DFT results

Q: What does WC give for ordered TiSbTe0.5Se0.5 [Imm2] (remark: doubtful: it includes the strain energy of another functional's geometry)?
A: The energy relative to the composition-weighted average of TiSbTe and TiSbSe in their Immm forms is 20.36 meV atom⁻¹.

Task: estimate the SCAN+rVV10 result for ordered TiSbTe0.75Se0.25 [C2] (remark: doubtful: it includes the strain energy of another functional's geometry).
Answer: energy relative to the composition-weighted average of TiSbTe and TiSbSe in their Immm forms 11.86 meV atom⁻¹